We ran rSCAN on TiVW2 [F-43m] and found that its density of states within about 0.2 eV of the Fermi energy is 1.279 states/eV per atom and its Fermi-surface average of v$_{F}$ is 4.506 10⁵ m/s.

We ran HISS+SOC on rhombohedral AgBaCdPd [R3m] and found that its density of states within about 0.2 eV of the Fermi energy is 0.413 states/eV per atom and its Fermi-surface average of v$_{F}$ is 6.655 10⁵ m/s.

We ran DFT-LDA on BaHgIn3 [I-4m2] and found that its density of states within about 0.2 eV of the Fermi energy is 0.379 states/eV per atom.

When cubic CdNiRhSn [F-43m] is calculated with DFT (PBEsol), the density of states within about 0.2 eV of the Fermi energy is 0.657 states/eV per atom and the Fermi-surface average of v$_{F}$ is 5.152 10⁵ m/s.

We ran r2SCAN meta-GGA on orthorhombic Mg$_{5}$Y [Cmmm] (+3.6% shear strain between [001] and [100]) and found that its density of states within about 0.2 eV of the Fermi energy is 0.548 states/eV per atom, its elastic strain energy is 3.271 meV/atom and its shearing stress (τ) is 1.209 GPa.

We ran r2SCAN meta-GGA on cubic IrTiV$_{2}$ [F-43m] and found that its density of states within about 0.2 eV of the Fermi energy is 0.749 states/eV per atom, its Fermi-surface average of v$_{F}$ is 3.683 10⁵ m/s, its directionally averaged bare plasma frequency is 4.840 eV and its mean ρ$_{0}$ × λ over crystal directions is 10.56 10⁻¹⁶ Ω m².

We ran DFT (PBEsol) on tetragonal Ag$_{3}$Sc$_{2}$ [I4/mmm] (at 2.5 GPa) and found that its density of states within about 0.2 eV of the Fermi energy is 0.663 states/eV per atom.

When CoRh2Ir [I-4m2] is calculated with DFT (PBEsol), the density of states within about 0.2 eV of the Fermi energy is 1.298 states/eV per atom, the Fermi-surface average of v$_{F}$ is 3.679 10⁵ m/s, the electron spin polarization in an energy window around E$_{F}$ is -7.31 %, the shear modulus (VRH average) is 165.3 GPa, the modulus of elasticity (Hill average) is 415.5 GPa and the single-crystal elastic constant C11 is 431.7 GPa.

When RhPtAl2 [P4/mmm] is calculated with WC, the density of states within about 0.2 eV of the Fermi energy is 0.258 states/eV per atom and the Fermi-surface average of v$_{F}$ is 8.670 10⁵ m/s.

We ran r2SCAN meta-GGA on rhombohedral Hf$_{3}$P$_{4}$ [R-3m] (remark: doubtful) and found that its density of states within about 0.2 eV of the Fermi energy is 0.395 states/eV per atom.

When tetragonal AlTa$_{4}$W$_{5}$ [P4/mmm] is calculated with AM05, the density of states within about 0.2 eV of the Fermi energy is 0.735 states/eV per atom.

We ran DFT-LDA on tetragonal CuIn$_{4}$Ni [P4/mmm] (at 1.5 GPa) and found that its density of states within about 0.2 eV of the Fermi energy is 0.354 states/eV per atom.

When monoclinic Fe$_{5}$Ga [C2/m] (+2.4% uniaxial strain along [010], other dimensions held) is calculated with HSE06 hybrid DFT, the density of states within about 0.2 eV of the Fermi energy is 0.369 states/eV per atom, the electron spin polarization in an energy window around E$_{F}$ is -37.96 %, the largest local spin magnetic moment μ$_{spin}$ is 3.097 Bohr magnetons, the elastic strain energy is 6.477 meV/atom and the uniaxial stress σ (positive in tension) is 6.473 GPa.

When Ti4AsSiN2 [P-6m2] (on the lattice of Ti4AuSiN2) is calculated with r2SCAN meta-GGA, the density of states within about 0.2 eV of the Fermi energy is 0.535 states/eV per atom.

We ran HSE06 hybrid DFT on tetragonal Al$_{3}$MnRh$_{2}$ [P4/mmm] (+3% biaxial strain in the (110) plane) and found that its density of states within about 0.2 eV of the Fermi energy is 0.291 states/eV per atom.

We ran OFR2 on tetragonal As$_{2}$BaHf$_{2}$ [I4/mmm] and found that its density of states within about 0.2 eV of the Fermi energy is 0.724 states/eV per atom.